crystal  symmetry  system  theory  remark  surface energy [J/m²]  experiment
MnCoPtNi  Pmm2, orthorhombic  (110) surface, 4.3 Å film  DFT (PBE)  doubtful: it includes the strain energy of another functional's geometry  1.9  -
Ta2O5  Cmmm, orthorhombic  (010) surface, 6.5 Å film  r2SCAN+rVV10  doubtful: it includes the strain energy of another functional's geometry  0.9  -
Cd2AsCl  P3m1, trigonal  (11-20) surface, 6.8 Å film  PBE+D3(BJ)  doubtful: it includes the strain energy of another functional's geometry  0.3  -
Ni2AlSb  Pmm2, orthorhombic  (110) surface, 4.8 Å film  DFT (PBE)  -  0.6  -
Mg2CdO3  C2/m, monoclinic  (100) surface, 6.6 Å film  PET-MAD-S 1.6+D3(BJ) (machine-learned potential)  -  0.9  -
VCoSi  Pnma  (010) surface, 7.0 Å film  PET-OMat-S (machine-learned potential)  -  2.8  -
orthorhombic tridymite (SiO2)  C2221  (110) surface, 4.4 Å film  rigid-ion Morse (force field)  -  1.3  SiO2 (phase not stated): mean surface energy 0.287 J/m²
Ta3Ti  Fm-3m, cubic  (110) surface, 9.3 Å film  r2SCAN meta-GGA  -  2.4  -
rock salt MnO  -  (001) surface, 13.0 Å film  vdW-DF-C09  not the ground state; doubtful: it includes the strain energy of another functional's geometry  1.0  -
InGaAl2Sb4  R3m, rhombohedral  (11-20) surface, 11.0 Å film  PET-MAD-S 1.6 (machine-learned potential)  -  0.6  -
Ga2CO  P3m1, trigonal  (11-20) surface, 6.6 Å film  PW91  doubtful: it includes the strain energy of another functional's geometry  1.2  -
TiCr2Si6  C222, orthorhombic  (001) surface, 6.3 Å film  rVV10  doubtful: it includes the strain energy of another functional's geometry  2.1  -
Li4Ag2InBi  R3m, rhombohedral  (11-20) surface, 9.3 Å film  DFT (PBEsol)  -  0.7  -
ScTaGa2As2  F222, orthorhombic  (110) surface, 8.8 Å film  PET-OMat-S (machine-learned potential)  -  0.5  -
HfZrNbN3  Imm2, orthorhombic  (010) surface, 6.7 Å film  PET-MAD-S 1.6 (machine-learned potential)  -  1.3  -
Pd  Fm-3m  (111) surface, 13.4 Å film  DFT (PBE)  doubtful: it includes the strain energy of another functional's geometry  1.3  Pd (fcc, Fm-3m): mean surface energy 2.1 J/m²